Calculated properties

## Na2CuBi (space group Cmcm)
r²SCAN results
ΔEf: -0.3 eV atom⁻¹